BaLaI5 (space group P2_1/m) was studied in r²SCAN+rVV10, where its centroid of the occupied I 5p PDOS (E_VBM = 0) equals -1.44 eV.